Calculated properties

Task: estimate the r2SCAN+DMFT at 600 K with a fixed double counting result for CrSc₂C₃ (Pbam, #55) (double counting: fixed, kelvin: 600, wavelength: 555).
Answer: PM-phase bandgap Eg in the DMFT calculation of optical spectra 0.0 eV, reflectance at a wavelength of 555 nm from dynamical mean-field theory 40 %, α_DMFT(λ = 555 nm) 47.7 per μm, ratio of DMFT to DFT optical spectral weight up to 0.5 eV 100 %, DMFT solar absorptance of a flat metal surface 51 % and T_vis of a 10 nm metal film from DMFT 37 %